First-principles data

compound & case & functional & remark & area share of the (211) faces [%] & area share of the (100) faces [%] & area share of the (001) faces [%] & area share of the (010) faces [%] & area share of the (011) faces [%] & area share of the (201) faces [%] \\
\hline
Wulff shape of antipolar orthorhombic (Pbca) HfO2 & long axis a, bare, built from the faces (001), (010), (011), (100), (201), (210), (211) & r²SCAN+rVV10 & not checked against measurements & 91 & 2 & 3 & 3 & 0.0 & 0.0 \\